First-principles data

Q: What does optB88-vdW//rev-vdW-DF2 give for the decomposition of surface-bound CCOH to surface-bound CCO and hydrogen adatom on Ir(100) (remark: not checked against measurements)?
A: The ΔE_rxn (species adsorbed separately) is -0.46 eV.

Task: estimate the r²SCAN+rVV10//rev-vdW-DF2 result for the reaction Zr(CH2)(CH3)Cp2* → Zr(CH3)Cp2* + CH2* on Al-terminated D023-ZrAl3(110) (remark: this method puts whole depositions too far uphill).
Answer: ΔE_rxn (species adsorbed separately) -0.14 eV

Q: What does rev-vdW-DF2 give for the surface reaction RhCl(PF3)2(ads) + Si(ads) → Rh(PF3)2(ads) + SiCl(ads) on Rh(100) (remark: this method puts whole depositions too far uphill; a bond is so stretched that an adsorbate may be little more than its pieces; a ligand is bound by another atom than usual)?
A: The ΔE_rxn (species adsorbed separately) is -0.11 eV.

Task: estimate the ωB97M-V//r²SCAN+rVV10 result for the reaction O-Sb(NMe2)2* + H → O-Sb(NMe2)* + HNMe2 (ligand's removal by a hydrogen atom; following O-H* + Sb(NMe2)3 → O-Sb(NMe2)2* + HNMe2; the grafted Sb is bonded to one O of the surface) on α-cristobalite SiO2(101) terminated by 4.9 non-geminal single silanol groups per nm² (1.63 nm² surface cell) (remark: not checked against measurements).
Answer: energy of reaction between isolated reactants and isolated products -1.49 eV

Task: estimate the optB88-vdW//rev-vdW-DF2 result for the reaction CHCCCC* → CHCCC* + C* on Al/Ru-terminated RuAl(110) (remark: not checked against measurements).
Answer: ΔE_rxn (species adsorbed separately) -0.37 eV

Task: estimate the r²SCAN+rVV10//rev-vdW-DF2 result for Al(CH3)3I* dissociating to Al(CH3)2I* + CH3* on Al/Cu-terminated η2 CuAl(001) in the b < c < a axis convention (remark: this method puts whole depositions too far uphill).
Answer: ΔE_rxn (species adsorbed separately) -0.75 eV

Task: estimate the RPBE//r²SCAN+rVV10 result for the reaction Si-H* + SiH2(NEt2)2 → Si-SiH2(NEt2)* + HNEt2 (ligand exchange on a hydrogen-ended surface) on Si0.5Ge0.5(100)-(2×1):H surface (one H per dimer atom) (1.22 nm² surface cell) (remark: not checked against measurements; one random arrangement of the alloy; the by-product is still bonded).
Answer: reaction energy ΔE, separated reactants → adsorbed products (before desorption) 1.19 eV and desorption energy of the gaseous product -0.92 eV

Q: What does RPBE//r²SCAN+rVV10 give for the etch step HBr(g) → Br (on 1 Ti) + H (on 1 O), with the surface's Ti-O parted (HBr splitting its H-Br bond, starting over Ti and O) on unmodified anatase TiO2(001) (1.28 nm² surface cell) (remark: not checked against measurements; the surface is metastable, as it has a lower form)?
A: The reaction energy ΔEr from the isolated reactants to the product is -1.69 eV.

Task: estimate the rev-vdW-DF2 result for Al(CH3)2Cl* → Al(CH3)Cl* + CH3* on Al-terminated NiAl(100) (remark: this method puts whole depositions too far uphill).
Answer: ΔE_rxn (species adsorbed separately) -0.46 eV

Task: estimate the rev-vdW-DF2 result for the reaction Al(hfac)(CH3)2* → Al(hfac)(CH3)* + CH3* on Al/Cu-terminated θ-CuAl2(101) (hfac: hexafluoroacetylacetonate) (remark: this method puts whole depositions too far uphill).
Answer: ΔE_rxn (species adsorbed separately) -0.34 eV

Q: What does optB88-vdW//rev-vdW-DF2 give for AlCl2I(ads) → AlClI(ads) + Cl(ads) on Al-terminated Ni2Al3(10-11) (remark: this method puts whole depositions too far uphill)?
A: The ΔE_rxn (species adsorbed separately) is 0.04 eV.

Q: What does RPBE//rev-vdW-DF2 give for the elementary step H2* → 2H* on Ru(0001) with a F precoverage of 11.8 × 10¹⁴ atoms/cm² (surface cell area 1.02 nm²) (remark: not checked against measurements)?
A: The ΔE_rxn (species adsorbed separately) is 0.03 eV.

Task: estimate the RPBE//rev-vdW-DF2 result for the decomposition of adsorbed C5H5 to adsorbed cyclo[CCHCHCHCH] and adsorbed H over Si/Ti-terminated Ti5Si3(0001) (remark: not checked against measurements; the program warned about an electronic state).
Answer: ΔE_rxn (species adsorbed separately) -0.69 eV

Task: estimate the RPBE//rev-vdW-DF2 result for the reaction Hf(MeCp)2(CH3)* → Hf(MeCp)2* + CH3* on Si-terminated HfSi(210) (axes b < c < a) (remark: this method puts whole depositions too far uphill).
Answer: ΔE_rxn (species adsorbed separately) 0.73 eV

Task: estimate the r²SCAN+rVV10//rev-vdW-DF2 result for the surface reaction cyclo[C(CH2CH3)CH2CH2CH2CH2](ads) → cyclo[C(CH2CH3)CH2CH2CH2CH](ads) + H(ads) on CoSi2(110) with mixed Co/Si termination (remark: not checked against measurements).
Answer: ΔE_rxn (species adsorbed separately) -0.34 eV

Q: What does r²SCAN+rVV10//rev-vdW-DF2 give for the reaction Sc(Me-amd)3* → Sc(Me-amd)2* + Me-amd* on Sc/Si-terminated ScSi(010) (axes c < a < b) (Me-amd: N,N'-dimethylacetamidinate) (remark: this method puts whole depositions too far uphill)?
A: The ΔE_rxn (species adsorbed separately) is -0.72 eV.